DFT results

uncoated hexagonal La2O3 (0001), ordered monolayer of the amine C10H6F17N (R-NH2 → RNH2*, R = 1H,1H,2H,2H-perfluorodecyl), 2.99 × 10¹⁴ molecules/cm², 2 per cell | rev-vdW-DF2 (remark: this kind of calculation missed its lab check; such changes were mostly too negative) | vacuum level shift ΔE_vac on coating, excluding band bending: -0.23 eV
reaction Ir(CH2CHCHCH2)(Cp)* → Ir(cyclo[CCHCHCHCH])(CH2CHCHCH2)* + H* on Ir(111) precovered with 5.6 CO per nm², 1.61 nm² surface supercell | harmonic transition-state theory on RPBE//rev-vdW-DF2 (remark: the barrier may be too low, as DFT didn't follow the whole path; may be too fast, as any rise to the separated fragments isn't counted; the reactant is unbound in this method, so this means little) | log₁₀ of the forward rate constant kf (s⁻¹) at 200 °C: 8.0 | log₁₀ of the forward rate constant kf (s⁻¹) at 300 °C: 8.8 | log₁₀ of the forward rate constant kf (s⁻¹) at 400 °C: 9.5
4H-carborundum, B-on-C substitution complexed with an Al-on-Si substitution, 4H polytype, charge +1, spin 1/2, on the hexagonal site of Si and the quasi-cubic site of C, about Cs symmetry, nucleus: Si with 3 C at 1.86 to 1.90 Å and 1 B at 1.96 Å, 1.96 Å from the atom with the most spin, mean of 2 alike | DD-PBE0 on HSE06 geometries (remark: this charge is never the stable one; probably depends on the cell's size) | spin density integrated over the atom's Voronoi cell: 0.028 electrons
amorphous multicomponent oxide with In, Ga and Zn cations in a mole ratio of 1:4:1, O atom (neighbours Ga at 1.84 Å (which has 4 O), Zn at 1.99 Å (4 O), In at 2.11 Å (6 O); 2.58 Å from the defect) at an O vacancy (charge 0; the missing O was bonded to 2 Ga and 1 Zn; nearest metals Ga at 1.5 Å, Ga at 1.6 Å, Zn at 2.2 Å, Zn at 3.6 Å and Zn at 3.6 Å) | r2SCAN (remark: such values missed their lab check; a learned potential made the glass) | nuclear quadrupole coupling constant C_Q of ¹⁷O: 4.87 MHz | electric-field-gradient (EFG) asymmetry η: 0.88
baddeleyite (zirconium(IV) oxide), vanadium-on-Zr substitution, lowest-energy structure taken separately for each charge | DD-r2SCAN (remark: not checked against measurements) | defect relaxation volume for q = 0: -5.7 Å3
alpha-aluminum(III) oxide, Mg-on-Al substitution complexed with a C-on-Al substitution, charge +3, C1 symmetry, local vibrational mode: the 3rd highest of 3, mostly of atoms other than the defect's C | r2SCAN (remark: the ground state's spin is unsure) | mode kinetic energy fraction on O at 1.31 Å from the defect's C: 0.35 | mode kinetic energy fraction on O at 1.30 Å from the defect's C: 0.33 | mode kinetic energy fraction on O at 1.28 Å from the defect's C: 0.30
cubic boron nitride, interstitial H atom, M_tot = 1 μ_B at q = 0, M_tot = 0 μ_B at q = -1, metastable state at q = -1 | DD-r2SCAN | ε(0/-) − Ev: 5.69 eV | Ec − ε(0/-): 0.99 eV
amorphous multicomponent oxide with In, Ga and Zn cations in a mole ratio of 5:1:6, O atom (of a hydroxyl; neighbours In at 2.24 Å (which has 6 O), In at 2.25 Å (5 O), Zn at 2.27 Å (5 O); H at 0.970 Å; 0.97 Å from the defect) at interstitial H (charge +1; as a hydroxyl; nearest metals In at 2.6 Å, In at 2.6 Å, Zn at 2.7 Å, Zn at 2.7 Å and In at 3.0 Å) | r2SCAN ΔSCF (remark: a learned potential made the glass; without the cell's charged background, about 0.2 eV higher per unit of positive charge) | ΔEB(O 1s) with respect to the pristine-film O average: 1.30 eV
ZnCl2 (bulk) [Pna21], etch reaction ZnCl2(s) + 2 H(Me2amd)(g) → Zn(Me2amd)2(g) + 2 HCl(g) (Me2amd = N,N'-dimethylacetamidinate) | HSE06-D3(BJ)//r2SCAN+rVV10 (remark: only r2SCAN+rVV10 has a lab check's verdict) | overall reaction energy per atom removed: 2.93 eV
a single Zn adatom on bare β-Si3N4(0001) | r2SCAN+rVV10 (remark: this method missed its lab check on barriers; a lower route may have been missed; the adatom is metastable, as it's lower once it enters or rearranges the surface; it may sink or react before it hops; it lies within the top layers, so is no ordinary adatom; relaxed in another spin state, of nearly the same energy; assumes that the spin changes freely along the path; the surface is metastable, as it has a lower form) | lowest hopping diffusion barrier: 1.524 eV
elementary step *Si3H8 → *SiH3SiH2SiH2 + *H on Si-terminated C54-TiSi2(111) in the presence of 3.7 preadsorbed N(CH3)2 per nm², 1.36 nm² surface supercell | harmonic transition-state theory on rev-vdW-DF2 (remark: this method missed its lab check on clean surfaces' barriers; the layer rearranges into a higher form than its reference, and a lower one may exist; an adsorbed state may be short-lived; the surface itself rearranges) | log10 kb (s⁻¹ per site, unit coverages) at 300 °C: 4.2
amorphous multicomponent oxide with In, Ga and Zn cations in a mole ratio of 4:1:1, In atom (bonded to 6 O at 2.13 to 2.24 Å), no defects, quench #6 | r2SCAN with semicore states (remark: such values missed their lab check, which had only other elements; a learned potential made the glass) | ¹¹⁵In NMR quadrupolar coupling parameter C_Q: 189 MHz
wurtzite zinc monoxide [#186], Sb-on-Zn substitution, orientation-averaged, 1E20 defects/cm3, defect charge +2 e, 1 unpaired e⁻, free-carrier scattering not included | PBEsol (partly with r2SCAN force constants) + T-matrix and Boltzmann transport (remark: the same calculation in r2SCAN missed its lab check on dopants that give free carriers; the defect's scattering is probably a little low; leaves out scattering by the defect's spin or reorientation) | lattice thermal conductivity κL at 300 K for a boundary mean free path of 20 nm: 7.60 W m-1 K-1 | lattice thermal conductivity κL at 300 K for a boundary mean free path of 100 nm: 11.9 W m-1 K-1 | lattice thermal conductivity κL at 300 K for a boundary mean free path of 1000 nm: 16.3 W m-1 K-1
diamond cubic elemental silicon, substitutional Pt complexed with substitutional Bi, charge 0, spin 1/2, about Cs symmetry, nucleus: Si with 3 Si at 2.32 to 2.35 Å and 1 Pt at 2.33 Å, 2.33 Å from the atom with the most spin | HSE06 (remark: the ground state is unsure; rough, as it's sensitive to the k-mesh; the isotropic part lacks core polarization) | isotropic hyperfine constant a(²⁹Si): -4.05 MHz | ²⁹Si anisotropic hyperfine parameter b (with A∥ = a + 2b): -7.83 MHz
o-hafnium(IV) oxide [#29], interstitial H atom complexed with a Ti-on-Hf substitution, charge +2, spin 1/2, about C1 symmetry, nucleus: Ti with 7 O at 1.89 to 2.43 Å and 1 H at 2.33 Å, part of the defect, 2.07 Å from the atom with the most spin | HSE06 (remark: transition-metal guests' couplings missed their lab check; much of the isotropic part may be the PAW potential's error; the electron may be partly the host's own; the orbital term is left out, and may be large) | A_iso(⁴⁷Ti): 4.69 MHz
V_O defect in the interface region of HfSiO4 on Si(001), amorphous HfSiO4 side, 7.1 Å from Si/HfSiO4 interface 1 at the upper Si(001) face, site with 2 Hf and 1 Si as bonded neighbors | HSE06 (remark: one site in one model) | total spin magnetic moment (q = +1): 1 Bohr magnetons | d_min(Si-Hf) across the vacancy, q = +1: 3.35 Å | largest local magnetic moment by Hirshfeld analysis, on Si, charge state +1: 0.47 Bohr magnetons